Calculated properties

At the MACE-MPA-0+D3(BJ) (machine-learned potential) level, a neutral vacant O site (Va_O) in ordered Ba0.5Sr0.5Zr0.5Ti0.5O3 (F-43m, #216) (30-atom simulation cell, with respect to the elemental phases) shows a formation energy of 5.63 eV. According to HSE06@PBE, the (111) surface of Cs2SeBr6 (cesium hexabromoselenate) (Fm-3m, #225) (18.5 Å thick) has a computed smallest direct gap of 2.820 eV.